1. O* on Pt_ML/Ru(0001) after O₂ exposure (3 L, T = 350 K): PET-MAD (a learned potential) incremental adsorption energy per atom for the last O atoms -0.79 eV, mean ΔE_ads per adsorbed O atom -1.24 eV